First-principles data

formula, symmetry, theory, result
Pd2Te, P4/nmm, r2SCAN meta-GGA, volumetric mass density 10.14 g/cm^3; cohesive energy 3.76 eV/atom; D(EF) 0.527 per eV per atom
monoclinic CuSScSe, "C2/m, No. 12", HSE06 hybrid DFT, calculated bandgap energy 1.7 eV